Computed values

Mg₃RhPd (Cmcm, #63) was studied in r²SCAN, where its resistivity times mean free path along worst axis equals 17.6 ×10⁻¹⁶ Ω m².

Within r²SCAN, LaTiPt₂Zn (I4̄m2, #119) is found to have a permittivity at 633 nm (ε1) of -0.86 and a permittivity at 633 nm (ε2) of 20.